We ran DFT-PBEsol on RbBrF2 [P63/mmc] and found that its orientationally averaged effective hole mass (harmonic average) is 2.713 m_e, its c11 is 20.90 GPa, its c12 is 11.35 GPa, its c13 is 12.77 GPa and its c33 is 23.00 GPa.

When Al3InP2AsSb [#1] is calculated with DFT-PBEsol, the orientationally averaged effective hole mass (harmonic average) is 0.229 m_e, the G_VRH is 35.77 GPa, the Young's modulus (Voigt–Reuss–Hill average) is 91.53 GPa, the largest normal-mode wavenumber at the simulation cell's Brillouin-zone center is 422.9 1/cm, the alloy formation enthalpy from the I-4 parent compounds In4P2AsSb and Al4P2AsSb is 2.071 meV atom⁻¹ and the ν_VRH is 0.279.

When BeAg2I4 [#121] is calculated with DFT (r2SCAN), the orientationally averaged effective hole mass (harmonic average) is 0.641 m_e.

We ran DFT (r2SCAN) on HgGa2S2Se2 [#5] and found that its orientationally averaged effective hole mass (harmonic average) is 0.360 m_e.